Computed values

r2SCAN+rVV10 predicts that BaHo2Te4 (No. 62) has an electric field gradient V_zz at Ba of 1.31 ×10²¹ V/m², an asymmetry parameter of the electric field gradient at Ba of 0.40, a magnitude of e²qQ/h at the Ba site of 7.49 MHz and a frequency of the uppermost Ba NQR line of 3.84 MHz.
DFT-r2SCAN predicts that Nb14InSn (No. 65) has an electric field gradient V_zz at In of 6.16 ×10²¹ V/m², an asymmetry parameter of the electric field gradient at In of 0.83, a magnitude of e²qQ/h at the In site of 115 MHz, a frequency of the uppermost In NQR line of 18.0 MHz, an electric field gradient V_zz at Sn of -3.98 ×10²¹ V/m² and an asymmetry parameter of the electric field gradient at Sn of 0.32.